Simulation summary

| Formula | Space group | System | Method | Remark | Result |
|---|---|---|---|---|---|
| F-covered Si(100)-p(2×1) with all dimers doubly occupied (one F per dimer Si) | - | Zr atom (in Cl3Zr; bonded to 3 Cl, and to 3 F of the surface) of reacted ZrCl4 (split into Cl3FZr (with F from the slab, on F) and Cl (on Si)), coverage 0.85 per nm² | HSE06 ΔSCF on r2SCAN+rVV10 geometries | not checked against measurements; other products may be lower; less sure, as electrons probably drifted into a level that the hole pulls down; less sure for a transition metal in a compound | core-level Zr 3d5/2 binding-energy shift (relative to Zr bonded to 4 Cl in gaseous ZrCl4) -0.83 eV |
| clean cobalt (0001) surface | - | reaction Hf(NMe2)4 → C8H23HfN4* + H* (by C-H scission; Hf(NMe2)4 = tetrakis(dimethylamido)hafnium) at a full inhibitor layer of acetic acid (bound by AcOH → C2H3O2* + ½ H2; 6.8 per nm²), less one molecule per cell,, 1.47 nm² cell | optB88-vdW//r2SCAN+rVV10 | not checked against measurements; an unconfirmed saddle | transition-state energy (relative to the separated reactants) 0.51 eV; activation barrier (from the adsorbed state) 1.50 eV |
| PtAl intermetallic | P213 | freestanding 1.69 nm thick membrane with (111) surface orientation, made, 24 atomic layers, unlike faces with the top one Pt-terminated and cut 0.87 Å above the next Al layer | PBEsol on rescaled r2SCAN geometries | - | density of states at the Fermi level 0.281 states/(eV atom) |
| aqueous cleavage of the Si-H bond of Si(OSiH3)3-H (a cluster model of silicon's native oxide) by HF with acetic acid | - | 3 further explicit waters, etchant at 1 mol/L, its parts already together, associative path | LC-ωPBE-D3(BJ)/SMD//B3LYP-D4 | this method missed its lab check; the change with temperature is unreliable | log10 of the Eyring rate per bond in s⁻¹ (80 °C, 1 mol/L of preassociated etchant) -1.1 |
| bond-switching model of amorphous SiO2 at normal density | - | one Ne atom, at one cell's lowest site, centred 3.11 Å from the nearest atom of the undisturbed glass, closest contact Ne to O 3.11 Å | PBE0-D3(BJ) on r2SCAN+rVV10 geometries | not checked against measurements; the glass is a bond-switching model | solution energy (from the free gas, negative if bound) -0.09 eV |
| [Cu(C2H4N4)(OH)(H2O)3]⁺ cation in water | - | square pyramidal, doublet, ligand bound by 1 ring N, protonated at ring N; ligand, in any protonation state: 3-amino-1,2,4-triazole | ωB97M-V/SMD//B3LYP-D4 with no outer waters | - | intrinsic atomic orbital charge on Cu 1.40 e; intrinsic atomic orbital charge on the 3-amino-1,2,4-triazole ligand 0.17 e; mean intrinsic atomic orbital charge per water ligand 0.05 e; intrinsic atomic orbital charge on the hydroxide ligand -0.72 e; intrinsic atomic orbital charge on the most positive H 0.436 e; spin population on Cu 0.73 |
| gaseous triethylborane (BEt3) | - | B atom (bonded to 3 C), isolated molecule | HSE06 ΔSCF on r2SCAN+rVV10 geometries | - | core-level B 1s binding energy (from the vacuum level, calibrated to one measured line) 195.27 eV; core-level B 1s binding-energy shift (relative to B bonded to 3 Cl in gaseous BCl3) -4.71 eV |
| aqueous-phase reaction of F⁻ with SiH3–OSiH3 (HSQ cluster model) that breaks the Si–O bond | - | 3 further explicit waters, etchant at 1 mol/L, associative path | PBE0-D3(BJ)/SMD//B3LYP-D4 | this method missed its lab check; no saddle was found, so a constrained structure stands in for it | Gibbs energy of the first transition state relative to the separated reactants (Si-F forms, 25 °C) 56.8 kJ/mol; Gibbs energy of the second transition state relative to the separated reactants (Si-O breaks, 25 °C) 66.7 kJ/mol |
| zinc-blende gallium antimonide | - | germanium incorporated on the antimony sublattice (Ge_Sb), charge -1, no free-carrier scattering, 1e20 defects/cm³ | HSE06 (partly with r2SCAN force constants) + T-matrix and Boltzmann transport | the same calculation in r2SCAN missed its lab check on dopants that give free carriers; the defect's scattering is probably a little low | reduction of the lattice thermal conductivity at 300 K 14 %; added thermal resistivity at 300 K 3.8 m K/kW |
| aqueous cleavage of the Si-O bond of Si(OH)-O at a bridgehead of the cage Si(OSiH2O)3SiH (a cluster model of SiO2) by water | - | 3 further explicit waters, in pure water, associative path | ωB97M-V/SMD//B3LYP-D4 | this method missed its lab check | Gibbs energy of the reactant complex relative to the separated reactants (25 °C) 17.7 kJ/mol; Gibbs energy of the first transition state relative to the separated reactants (Si-O forms, 25 °C) 50.7 kJ/mol; Gibbs energy of the intermediate relative to the separated reactants (adduct, 25 °C) 48.4 kJ/mol; Gibbs energy of the second transition state relative to the separated reactants (Si-O breaks and 3 H transfers, 25 °C) 93.5 kJ/mol; Gibbs energy of the product complex relative to the separated reactants (25 °C) 16.3 kJ/mol |
| dissociation of gaseous MnBr(CO) into MnBr and CO | - | - | ωB97M-V//ωB97X-D3(BJ) | not checked against measurements | bond dissociation energy at 0 K 0.61 eV |
| decomposition of surface-bound CHOH to surface-bound COH and hydrogen adatom on Mo(111) | - | - | harmonic transition-state theory on rev-vdW-DF2 | this method missed its lab check on barriers | log10 of the forward rate constant in s⁻¹ (200 °C) 10.6; log10 of the forward rate constant in s⁻¹ (300 °C) 11.0; log10 of the forward rate constant in s⁻¹ (400 °C) 11.4; log10 of the backward rate constant in s⁻¹ (300 °C, per site at unit coverages) 5.5 |
| baddeleyite-type hafnium oxide | - | hydrogen interstitial defect next to aluminum incorporated on the hafnium sublattice (H_i–Al_Hf), charge +1, spin 1/2, about C1 symmetry, nucleus: Al with 6 O at 1.87 to 2.18 Å, part of the defect, 2.93 Å from the atom with the most spin | DD-PBE0 on HSE06 geometries | a lower, rearranged state exists; the isotropic part lacks core polarization | isotropic ²⁷Al hyperfine coupling a -1.52 MHz; axial ²⁷Al hyperfine coupling b (A∥ = a + 2b) 0.52 MHz |
| gas-phase dissociation InH2Et⁻ → InH2⁻ + C2H5 | - | - | ωB97M-V//ωB97X-D3(BJ) | not checked against measurements | dissociation energy at 0 K 1.57 eV |
| RuAl | Pm-3m | W on Al's site at the antiphase boundary on (112), with a shift of 1/2[11-1], after sliding sideways from the ideal structure | DFT-r2SCAN | - | Bader charge of W (on the site nearest the fault plane) 0.19 e; distance from W to its nearest atom (on the site nearest the fault plane) 2.528 Å; Bader charge of W (far from the fault) 0.91 e; distance from W to its nearest atom (far from the fault) 2.588 Å; relaxation volume (far from the fault) 3.4 Å³ |
| amorphous TiO2 with 4.1 OH per nm², carrying the product of O-H* + MoCl5 → O-MoCl4* + HCl | - | reaction MoCl4* + H2 → MoHCl3* + HCl, 1.46 nm² cell | HSE06-D3(BJ)//r2SCAN+rVV10 | not checked against measurements; one patch of a glass that a learned potential made | activation barrier (from the adsorbed state) 1.07 eV; transition-state energy (relative to the separated reactants) 0.95 eV; reaction energy (from the separated reactants to the adsorbed products) 0.83 eV; reaction energy (from the separated reactants to the separated products) 1.38 eV; reaction energy (from the separated reactants to the separated products, with the surface annealed) 0.82 eV; desorption energy of the gaseous product 0.56 eV |
| gaseous Ni(C2H4)(CO)3⁺ | - | doublet, cation of: tricarbonyl(ethylene)nickel | ωB97X-D3(BJ) | - | Hirshfeld charge on the Ni atom 0.16 e; Hirshfeld charge on the ethylene ligand 0.24 e; least positive Hirshfeld charge on one carbonyl ligand 0.19 e; most positive Hirshfeld charge on one carbonyl ligand 0.21 e; Hirshfeld spin population on the Ni atom 0.96; Hirshfeld spin population on the ethylene ligand 0.00 |
| atomic Cl adsorbed on Ru(0001) | - | - | detailed balance with unit sticking on optB88-vdW//rev-vdW-DF2 | the same calculation in rev-vdW-DF2 missed its lab check on binding energies | log10 of the desorption rate constant in s⁻¹ (200 °C) -26.9; log10 of the desorption rate constant in s⁻¹ (300 °C) -19.7; log10 of the desorption rate constant in s⁻¹ (400 °C) -14.6 |
| β-phase Si3N4(0001) with surface group densities of 6.0 nm⁻² (NH2) and 6.0 nm⁻² (NH) | - | reaction N-SiH(NMe2)2* + N2H4 → N-SiH(NMe2)(NHNH2)* + HNMe2 (co-reactant's ligand exchange; following N-H* + SiH(NMe2)3 → N-SiH(NMe2)2* + HNMe2; the grafted Si is bonded to one NH of the surface), 1.50 nm² cell | transition-state theory on RPBE//r2SCAN+rVV10 | r2SCAN+rVV10 missed its lab check on barriers; a higher saddle may lie on the way | log10 of the rate of crossing the barrier in s⁻¹ (from the gas at 1 Torr, per free site, 100 °C) -22.1; log10 of the rate of crossing the barrier in s⁻¹ (from the gas at 1 Torr, per free site, 200 °C) -17.2; log10 of the rate of crossing the barrier in s⁻¹ (from the gas at 1 Torr, per free site, 300 °C) -14.0; log10 of the rate of crossing the barrier in s⁻¹ (from the gas at 1 Torr, per free site, 400 °C) -11.7 |
| gas-phase reaction SnHI3⁻ → SnI3 + H⁻ | - | - | ωB97M-V//ωB97X-D3(BJ) | not checked against measurements | dissociation energy at 0 K 4.19 eV |
| C segregated to the Σ11 (332)[1-10] symmetric tilt GB in face-centred cubic Cu | - | interstitial, 3.34 solute atoms per nm² | DFT-r2SCAN | - | shortest C-Cu distance 2.07 Å; shortest C-C distance 2.53 Å; Bader charge of the C solute -0.91 e; expansion normal to the boundary, relative to the clean one 0.05 Å |
| single Rh atom on freestanding pristine monolayer 1T-HfS2 | - | - | HSE06+rVV10 on r2SCAN+rVV10 geometries | the same calculation in r2SCAN+rVV10 missed its lab check | binding energy (at its deepest site, against the free atom, positive if bound) 3.94 eV; energy relative to the free atom (at the transition state for passing through) -1.47 eV |
| the gas-phase reaction XeF2 → XeF + F | - | - | PBE0-D3(BJ) | - | Xe-F distance to the leaving ligand in the reactant 1.975 Å; total Wiberg-Mayer bond order to the leaving ligand 0.47; relaxed force constant of the bond that breaks 301 N/m; Bader charge on the leaving ligand in the reactant -0.62 e; electronic dissociation energy to unrelaxed fragments 277 kJ/mol |
| Ge–H bond cleavage in the germanium cluster model Ge(GeH3)2(OH)-H by OH⁻ in aqueous solution | - | 3 further explicit waters, etchant at 1 mol/L, associative path | LC-ωPBE-D3(BJ)/SMD//B3LYP-D4 | this method missed its lab check; rough, as its top isn't a saddle; ωB97M-V's barriers for Ge and SiGe are far above those from measured etch rates | Gibbs energy barrier at 25 °C (largest rise from the reactants or any minimum reached first) 107.9 kJ/mol; log10 of the Eyring rate per bond in s⁻¹ (25 °C, 1 mol/L of etchant) -6.1 |